Calculated properties

According to a learned potential, on a structure that the potential relaxed and DFT didn't, LiN in Cmce has a volume by a learned potential, on a structure that it relaxed and DFT didn't of 9.28 Å³ per atom, a formation energy by a learned potential, on a structure that it relaxed and DFT didn't of -0.204 eV per atom and an energy above rivals by a learned potential, on a structure that it relaxed and DFT didn't of 109 meV per atom.
According to DFT (r2SCAN), Ba3Y4O9 in R32 has a density of 5.55 g/cm³, an energy above competing phases of 24 meV/atom and a cohesive energy of 6.47 eV/atom.
At the DFT (PBEsol) level, Mg3Rh4Al in Im-3m shows a density of 7.52 g/cm³, an energy above competing phases of 7 meV/atom and a states at Fermi level of 0.39 per eV per atom.
At the Boltzmann equation in r²SCAN+rVV10 level, NbTcS4 in Pm (temperature: 300) (remark: relaxed again to a volume 9% larger than its try's) shows a mean lattice thermal conductivity at 300 K by the Boltzmann equation in r2SCAN of 51.34 W/(m K), a lattice thermal conductivity in r2SCAN with dispersion forces at 300 K in the worst direction of 3.47 W/(m K), a ratio of the best direction's lattice thermal conductivity to the worst's at 300 K by the Boltzmann equation in r2SCAN of 22.62, a mean width of the phonons, as a share of their frequency, in r2SCAN with dispersion forces at 300 K of 0.2 % and a share of the lattice thermal conductivity that is tunnelling between modes at 300 K by the Boltzmann equation in r2SCAN of 0.10 %.
At the DFT (r2SCAN) level, VMnFeSi in F-43m shows a formation energy of -0.41 eV per atom.
According to hybrid DFT (HSE06), PtGa2V2Te7 in R3m has a computed least direct gap of 0.94 eV.
At the DFT (r2SCAN) level, LaCo3O6 in Cmcm shows a shear modulus of 75 GPa and a Young's modulus of 194 GPa.
At the DFT (r2SCAN) level, LiB2C2 in Pnnm shows a bulk modulus of 111 GPa.
According to DFT (r2SCAN), Hf2ZrN4 in Fd-3m has a net magnetic moment of 0.00 μB per atom.
At the r²SCAN+rVV10 level, Ta9IrSb2 in P-3 shows a density of 16.09 g/cm³, an energy above competing phases of 70 meV/atom, a cohesive energy of 7.59 eV/atom and a states at Fermi level of 0.66 per eV per atom.
According to r²SCAN+rVV10, ZnGaSbTe in R3m has a bulk modulus of 53 GPa.
At the r²SCAN+rVV10 level, HgSe3 in C2 (temperature: 300) shows a lattice thermal conductivity in its best direction at 300 K by the Boltzmann equation in r2SCAN of 1.06 W/(m K), a mean lattice thermal conductivity with one isotope of each element at 300 K by the Boltzmann equation in r2SCAN of 0.82 W/(m K), a share of the heat-carrying phonons' scattering that is by four-phonon collisions at 300 K by the Boltzmann equation in r2SCAN of 11.3 %, a free path beyond which half of the heat is carried at 300 K by the Boltzmann equation in r2SCAN of 19.7 nm, a lattice thermal conductivity along a at 300 K by the Boltzmann equation in r2SCAN of 0.68 W/(m K) and a lattice thermal conductivity along b at 300 K by the Boltzmann equation in r2SCAN of 0.70 W/(m K).
At the Boltzmann equation in the hybrid HSE06, with Cu's mass set to 114.8 level, chalcopyrite CuInS2 in I-42d (temperature: 300, mass of: Cu, mass: 114.8) shows a mean lattice thermal conductivity at 300 K by the Boltzmann equation in HSE06, with one element's mass changed of 4.79 W/(m K), a lattice thermal conductivity in its best direction at 300 K by the Boltzmann equation in HSE06, with one element's mass changed of 5.13 W/(m K), a lattice thermal conductivity in its worst direction at 300 K by the Boltzmann equation in HSE06, with one element's mass changed of 4.63 W/(m K), a ratio of the best direction's lattice thermal conductivity to the worst's at 300 K by the Boltzmann equation in HSE06, with one element's mass changed of 1.11, a mean lattice thermal conductivity with one isotope of each element at 300 K by the Boltzmann equation in HSE06, with one element's mass changed of 4.82 W/(m K) and a mean width of the phonons, as a share of their frequency, at 300 K by the Boltzmann equation in HSE06, with one element's mass changed of 2.10 %.
According to r²SCAN+rVV10, SrCaAlGeO6 in F-43m has a density of 5.07 g/cm³, an energy above competing phases of 93 meV/atom, a cohesive energy of 5.65 eV/atom and a states at Fermi level of 0.40 per eV per atom.
According to DFT (r2SCAN), BaMg2BiSb in Pnma has an electronic permittivity by r2SCAN of 10.48.
At the r²SCAN, from the Fermi surface level, Ti5Pb3 in Cmcm shows a mean plasma frequency of 1.71 eV.
At the DFT (r2SCAN) level, Y2Zr3O9 in P-1 shows a static dielectric constant of 38.4.
According to r²SCAN+rVV10, IrAsSe in Pca21 (no spin) has a bulk modulus of 173 GPa.
According to DFT (r2SCAN), TaIrSi in F-43m (temperature: 300) has a lattice thermal conductivity in its best direction at 300 K by the Boltzmann equation in r2SCAN of 49.43 W/(m K), a mean lattice thermal conductivity with one isotope of each element at 300 K by the Boltzmann equation in r2SCAN of 49.81 W/(m K), a share of the heat-carrying phonons' scattering that is by four-phonon collisions at 300 K by the Boltzmann equation in r2SCAN of 3.2 %, a free path beyond which half of the heat is carried at 300 K by the Boltzmann equation in r2SCAN of 186.3 nm, a lattice thermal conductivity along a at 300 K by the Boltzmann equation in r2SCAN of 49.43 W/(m K) and a lattice thermal conductivity along b at 300 K by the Boltzmann equation in r2SCAN of 49.43 W/(m K).
At the Boltzmann equation in r²SCAN+rVV10 level, MgCd2Sb2 in I41/acd (temperature: 300) shows a mean lattice thermal conductivity at 300 K by the Boltzmann equation in r2SCAN of 0.56 W/(m K), a lattice thermal conductivity in its worst direction at 300 K by the Boltzmann equation in r2SCAN of 0.50 W/(m K), a ratio of the best direction's lattice thermal conductivity to the worst's at 300 K by the Boltzmann equation in r2SCAN of 1.18, a mean width of the phonons, as a share of their frequency, in r2SCAN with dispersion forces at 300 K of 5.9 % and a share of the lattice thermal conductivity that is tunnelling between modes in r2SCAN with dispersion forces at 300 K of 47 %.
According to r²SCAN, with PBEsol+U's ε∞, YTiRuO6 in Pmn21 has a highest vibration at Γ, with the longitudinal shift of 853 cm⁻¹ and a static birefringence of 4.15.
At the r²SCAN+rVV10 level, the (10-3) surface plane of ZrSe3 in P21/m shows a surface energy of 0.33 J/m².
At the DFT (r2SCAN) level, AlZr8N7 in P63/mmc shows a bulk modulus of 219 GPa.
At the DFT (r2SCAN) level, the (11-1) surface plane of Pd3Si2 in P21/m shows a work function of 4.77 eV.